First-principles data

Ru$_{2}$CoNi$_{2}$Al$_{3}$(11$\bar{2}$0) surface (space group R3m), t$_{film}$ = 10.2 Å by PBEsol => surface energy 2.27 J/m2
W$_{4}$Ir$_{5}$Zn(101) surface (space group P4/mmm), t$_{film}$ = 11.0 Å by r2SCAN => DOS within ~0.2 eV of E$_{F}$ 0.694 states/eV per atom
La$_{4}$Sb$_{3}$Bi (space group I4/mmm) by r2SCAN => DOS within ~0.4 eV of E$_{F}$ 0.122 states/eV per atom
RbKNaSb (space group P$\bar{3}$m1) by MACE-MPA-0 (machine-learned potential) => bulk modulus B 13 GPa
Na6LaLuAs4 (space group C2/m) by LDA (remark: doubtful: it includes the strain energy of another functional's geometry) => energy of mixing ΔE$_{mix}$ (reference states: Na$_{3}$LaAs$_{2}$ and Na$_{3}$LuAs$_{2}$, both in space group P$\bar{3}$m1) 10.78 meV/atom
Sn$_{4}$Cd$_{3}$HgSe$_{8}$ (space group R3m) by HSE06+D3 => volume 30.8 Å³/atom
CuI$_{2}$O$_{6}$ (space group P2$_{1}$/m), point defect V$_{O}^{×}$ (site 3 of 4), 36 atoms per supercell by r2SCAN+rVV10 => total spin moment m$_{s}$ of the cell 4 μB, maximum local spin moment 0.710 μB
Tl$_{2}$O (space group R$\bar{3}$m), point defect V$_{Tl}^{×}$ (site 1 of 2), 24 atoms per supercell by r2SCAN+rVV10 => total spin moment m$_{s}$ of the cell 1 μB, maximum local spin moment 0.168 μB
ScHf$_{2}$Zr$_{4}$(11$\bar{2}$0) surface (space group R$\bar{3}$m), t$_{film}$ = 4.8 Å by HSE06 => calculated band gap 0.00 eV
TaB (space group Cmcm), V substituting for Ta, 1 in 14 by HISS+SOC => DOS within ~0.4 eV of E$_{F}$ 0.156 states/eV per atom
NaLiTe (space group Pnma), (010) surface, 6.8 Å film by HSE06 => CBM depth below vacuum 2.47 eV
HgS (space group P42/mnm), (001) surface, 12.5 Å film by HSE06 (remark: doubtful: it includes the strain energy of another functional's geometry) => surface energy 0.25 J/m2